Calculated properties

At the r2SCAN+rVV10 level, the reaction [C2H5S]* + MoO2Cl2 → Cl* + [C2H5S]MoO2Cl at a full inhibitor layer of ethanethiol (bound by EtSH + OH* → C2H5S* + H2O; 4.5 per nm²), less one molecule per cell, on a-Al2O3 slab with 7.2 surface OH per nm² (supercell area of 1.11 nm²) (remark: one patch of a glass that a learned potential made; the slab has a lower form) shows a Bader charge of the reacting Al atom at the transition state of 2.56 e, a Bader charge of the reacting S atom at the transition state of -0.50 e, a Bader charge of the reacting Mo atom at the transition state of 2.39 e and a Bader charge of the reacting Cl atom at the transition state of -0.76 e.